YSc2InN4 (space group I4/mmm) by DFT-LDA (remark: doubtful) → hole mass (harmonic mean over directions) 0.466 m_e